First-principles data

compound & system & functional & remark & result \\
\hline
SiCl on Si-precovered Ru(0001) (15.7 Si/nm²) & A = 1.02 nm² & rev-vdW-DF2 & the layer is metastable & net Bader charge of the adsorbate 0.13 e; ΔΦ$_{ads}$ -0.16 eV; top harmonic vibrational frequency of the adsorbed species 565 cm^-1 \\
Al(acac) adsorbed on Mo(110) & acac: acetylacetonate & rev-vdW-DF2 & - & net Bader charge of the adsorbate -0.88 e; ΔΦ (after minus before adsorption) at one adsorbate per 1.12 nm² -0.96 eV; top harmonic vibrational frequency of the adsorbed species 3064 cm^-1 \\